Computed values

Within r2SCAN+D3(BJ), Ge2SSe5Sn [Cm, monoclinic] (on the lattice of Hf2SnSSe5) is found to have a calculated energy band gap of 0.5 eV.
InMg2MoO6 [R3, rhombohedral] (-1% biaxial strain in the (0001) plane) was studied in SCAN, where its largest local spin magnetic moment μ_spin equals 0.856 μ_B.
Within r2SCAN, Ca3CdNb2O9 [P-3m1, trigonal] is found to have a V/N of 14 Å^3/atom.
BiSc2Te3Y2 [Cmmm, orthorhombic] was studied in BEEF-vdW, where its V/N equals 29 Å^3/atom.
Within HSE06+D3(BJ), Se [P21, monoclinic] is found to have a me* of 0.62 m_e.
C46H26Br6N8O12 [P-1, triclinic] was studied in rVV10 (remark: without LO-TO splitting), where its highest-frequency Γ mode without LO–TO splitting equals 3175 cm-1.
Co4PtTi [F-43m, cubic] (-1.5% biaxial strain in the (111) plane) was studied in PBEsol, where its strain energy Es equals 6.342 meV per atom and its average in-plane stress (σxx + σyy)/2 (tensile > 0) equals -5.763 GPa.
Within r2SCAN, ZnIrCl6 [R-3] is found to have a formation enthalpy of -0.8 eV atom⁻¹.